Simulation summary

DFT (r2SCAN) gives a Si3≡C• dangling bond near the SiO2/4H-SiC polar-face interfaces, model 3 (0.8 Å into the 4H-SiC from interface 2, the C face, (000-1), of 4H-SiC against SiO2, total charge +1, reaction: C-H + H in a bond of the channel → bare C + H2) (remark: one path at one site in one model; the bonds that change differ from those named; a lower spin state wasn't relaxed; the same calculation in HSE06 missed its lab check) an energy difference between final and initial states, E_f − E_i of 1.75 eV.